First-principles data

diamond-cubic Ge, $\mathrm{C_{Ge}}$–$\mathrm{V_{Ge}}$ center, at the measured lattice, charge -1, spin 1/2, about Cs symmetry, nucleus: C with 3 Ge at 1.99 to 2.00 Å, part of the defect and with the most spin by r2SCAN on HSE06 geometries (remark: sensitive to the k-mesh) -> Voronoi spin population of the atom 0.583 electrons
diffusion of the pair of substitutional Ru and a vacancy on Ni sites in bulk MnP-type NiSi by DFT-PBEsol (remark: not checked against measurements) -> diffusion barrier 2.81 eV
Si3 Ti5 [P6$_{3}$/mcm, hexagonal], Rh interstitial migration by PBEsol on r2SCAN geometries (remark: not checked against measurements; a structure wasn't relaxed in its final electronic state) -> E$_{m}$ along [001] 0.60 eV, migration barrier in all three dimensions 2.71 eV, solution energy at the highest saddle point, relative to bulk Rh 0.92 eV
an O vacancy near the interface of amorphous HfO2 on amorphous SiO2 (model 2), 1.0 Å into the amorphous HfO2 from interface 1, total charge 0, reaction: the O vacancy + H2 → 2 H on its cations by r2SCAN + harmonic transition-state theory (remark: one path at one site in one model; the H2 is bound to the site; only H's modes are counted; no tunnelling; not checked against measurements) -> k$_{r}$,H/k$_{r}$,D at 125 °C 1.0, k$_{r}$,H/k$_{r}$,D at 400 °C 1.2
amorphous In-Zn oxide (In:Zn = 1:5), O atom (bonded to 2 In and 2 Zn at 1.90 to 2.28 Å), defect-free, quenched sample 3 by LAK on r2SCAN geometries (remark: such values missed their lab check; a learned potential made the glass) -> C_Q (e²qQ/h) of ¹⁷O -2.60 MHz
aqueous cleavage of the Ge-Si bond of Ge(OH)-Si at a corner of a ten-atom cage cut from silicon and capped with H, as on a (111) face, with Si elsewhere (a cluster model of SiGe) by HF2⁻, adduct-free direct pathway, 1 M etchant, 3 added explicit waters by ωB97M-V/C-PCM//B3LYP-D4 (remark: this method missed its lab check; a lower path may exist; ωB97M-V's barriers for Ge and SiGe are far above those from measured etch rates) -> activation free energy at 25 °C (largest rise from the reactants or any earlier minimum) 153.7 kJ mol⁻¹, base-10 logarithm of the per-bond Eyring rate in s⁻¹ at 25 °C and an etchant concentration of 1 mol L⁻¹ -14.1
bare β-Si$_{3}$N$_{4}$ (0001) surface, surface N atom (bonded to 2 Si, and to C of the adsorbate; 0.2 Å below the adsorbate-free surface's top heavy atom) beside reacted hexafluorobutadiene (split into C2F3 (on N and Si), C2F2 (on N and Si) and F (on Si)), surface coverage 0.67 nm⁻² by r2SCAN on r2SCAN+rVV10 geometries (remark: the surface is metastable, as it has a lower form; other products may be lower) -> ground-state QTAIM charge of N -1.80 e
gaseous BiF3, name: bismuth trifluoride by binary-encounter-Bethe (BEB) theory on G0W0 levels//ωB97X-D3(BJ) (remark: not checked against measurements) -> Maxwellian-averaged ionization rate coefficient at an electron temperature of 2 eV 3.8e-17 m³/s, Maxwellian-averaged ionization rate coefficient at an electron temperature of 3 eV 5.4e-16 m³/s, Maxwellian-averaged ionization rate coefficient at an electron temperature of 5 eV 5.3e-15 m³/s, Maxwellian-averaged ionization rate coefficient at an electron temperature of 10 eV 3.7e-14 m³/s